First-principles data

When HfZrB₄ [P6/mmm] (m/n superlattice, m = 1, n = 1) is calculated with r²SCAN, the density is 8.591 g/cm³, the mean distance to the nearest neighbour is 2.056 Å, the lattice constant a is 3.151 Å, the lattice constant c is 7.033 Å, the mean distance from Hf to its 12 nearest neighbours is 2.511 Å and the mean distance from Zr to its 12 nearest neighbours is 2.550 Å.
We ran r²SCAN on CoPdNi6Ge4 [P4mm] (1 + 1 superlattice) and found that its density is 9.021 g/cm³, its mean distance to the nearest neighbour is 2.334 Å, its lattice constant a is 3.498 Å, its lattice constant c is 12.16 Å, its mean distance from Co to its 9 nearest neighbours is 2.574 Å and its mean distance from Pd to its 9 nearest neighbours is 2.690 Å.
We ran r²SCAN on HfMn₂Co₂Zn [Imm2] (m/n superlattice, m = 1, n = 1) (remark: not the ground state; doubtful: it relaxed to a cell whose proportions differ from the given one's by over 8%) and found that its volume is 13.8 Å³/atom.
We ran r²SCAN on Co₂CuAl₂ [I4mm] and found that its volume is 11.4 Å³/atom.
When Be₈CoIrAl₂ [P4̄m2] (m/n superlattice, m = 1, n = 1) is calculated with HSE, the median energy of the optical transitions is 3.693 eV.
We ran rev-vdW-DF2 on LiTlBr₂Cl₂ [Cm] (m/n superlattice, m = 1, n = 1) and found that its density is 4.671 g/cm³, its mean distance to the nearest neighbour is 2.591 Å, its lattice constant a is 13.55 Å, its lattice constant b is 3.968 Å, its lattice constant c is 6.573 Å and its β of the conventional cell is 117.2 °.
We ran mBEEF on Ag₂Ga [Cmcm] and found that its density of states within about 0.4 eV of the Fermi level is 0.271 states/eV per atom.
We ran PET-MAD-S 1.6 (machine-learned potential) on W₄BC [Pca2₁] (m/n superlattice, m = 2, n = 2) and found that its energy of formation is -0.08 eV/atom.
When HfZrSe₂Te₂ [P3̄m1] (m/n superlattice, m = 2, n = 2) is calculated with r2SCAN+D3(BJ), the density is 6.727 g/cm³, the mean distance to the nearest neighbour is 2.747 Å, the lattice constant a is 3.872 Å, the lattice constant c is 25.97 Å, the mean distance from Zr to its 6 nearest neighbours is 2.795 Å and the mean distance from Hf to its 6 nearest neighbours is 2.773 Å.
When Co₂NiCuIn₄ [Pmm2] is calculated with HSE (remark: doubtful), the volume is 16.4 Å³/atom.
When La₂AlFeO₆ [Fm3̄m] (m/n superlattice, m = 1, n = 1) is calculated with GGA-PBEsol (remark: doubtful: the run may have ended in a false, metastable or unconverged electronic or spin state), the density of states within about 0.4 eV of the Fermi level is 0.528 states/eV per atom, the spin polarisation near the Fermi level is -26.72 % and the largest spin moment on one atom is 2.885 μB.
When Ru₂BC [P6̄m2] (m/n superlattice, m = 1, n = 1) is calculated with MACE-MPA-0 (machine-learned potential), the volume is 9.9 Å³/atom.